Simulation summary

| Formula | Case | Theory | Remark | Isotropic ²⁹Si hyperfine parameter A_iso [MHz] | ²⁹Si dipolar hyperfine coupling T (A∥ = a_iso + 2T) [MHz] |
|---|---|---|---|---|---|
| 4H-silicon carbide | Ga replacing Si paired with vanadium replacing Si, 4H polytype, charge -1, spin 1/2, on the hexagonal site of Si and the quasi-cubic site of Si, about Cs symmetry, nucleus: Si with 4 C at 1.85 to 1.90 Å, 3.11 Å from the atom with the most spin, mean of 2 alike | PBEsol on HSE06 geometries | the isotropic part lacks core polarization | -31.2 | -1.95 |